compound & symmetry & case & method & remark & result \\
\hline
Sc$_{2}$HfPt$_{9}$ & P4/mmm, #123 & neutral hafnium-on-scandium antisite, 24-atom cell & DFT (LDA) & - & density of states N(E) averaged over approximately E$_{F}$ ± 0.4 eV 0.458 states/eV per atom \\
CsCl-type IrAl & - & - & SCAN & - & density of states N(E) averaged over approximately E$_{F}$ ± 0.4 eV 0.326 states/eV per atom \\
ordered Hf$_{0.25}$Zr$_{1.75}$S & C2/m, #12 & close pair & DFT-PBEsol & - & density of states N(E) averaged over approximately E$_{F}$ ± 0.4 eV 0.579 states/eV per atom; energy of the pair relative to the two isolated defects 0.006 eV \\
NbCr & Pm$\bar{3}$m, #221 & - & DFT (LDA) & - & density of states N(E) averaged over approximately E$_{F}$ ± 0.4 eV 1.018 states/eV per atom \\
NpSi$_{3}$ & P4/mmm, #123 & neptunium-site hafnium, 1 in 8 & PBEsol+SOC & doubtful & density of states N(E) averaged over approximately E$_{F}$ ± 0.4 eV 0.909 states/eV per atom; net spin magnetisation per cell 1.517 Bohr magnetons; largest on-site spin moment 1.172 Bohr magnetons; maximum absolute local orbital moment 0.958 Bohr magnetons \\
Pt2Pd6AsP & Cm & - & N12 & - & density of states N(E) averaged over approximately E$_{F}$ ± 0.4 eV 0.484 states/eV per atom; formation energy referenced to the C2/m phases of PtPd$_{3}$P and PtPd$_{3}$As 3.487 meV/atom \\
CsSnSb & C2/m, #12 & - & DFT (LDA) & - & density of states N(E) averaged over approximately E$_{F}$ ± 0.4 eV 0.237 states/eV per atom \\
Co2Si & Pnma & - & DFT (r2SCAN) & - & density of states N(E) averaged over approximately E$_{F}$ ± 0.4 eV 0.676 states/eV per atom; spin polarization around the Fermi energy -30.31 %; largest on-site spin moment 1.012 Bohr magnetons \\
gamma-Nb$_{4}$N$_{3}$ & I4/mmm, #139 & niobium-site lead (5-fold site), 5% Pb & HSEsol & - & density of states N(E) averaged over approximately E$_{F}$ ± 0.4 eV 0.301 states/eV per atom \\
Si8CGe7 & Cm & - & DFT-PBEsol & - & density of states N(E) averaged over approximately E$_{F}$ ± 0.4 eV 0.093 states/eV per atom \\
ZrMnRh$_{2}$ & Fm$\bar{3}$m, #225 & neutral manganese-on-rhodium antisite, 32-atom cell & DFT (LDA) & - & density of states N(E) averaged over approximately E$_{F}$ ± 0.4 eV 0.619 states/eV per atom; spin polarization around the Fermi energy -16.44 %; net spin magnetisation per cell 38.67 Bohr magnetons; largest on-site spin moment 3.756 Bohr magnetons \\
RhPt$_{2}$Ni$_{5}$ & I4/mmm, #139 & - & AM05 & - & density of states N(E) averaged over approximately E$_{F}$ ± 0.4 eV 1.613 states/eV per atom; spin polarization around the Fermi energy -36.78 %; largest on-site spin moment 0.804 Bohr magnetons \\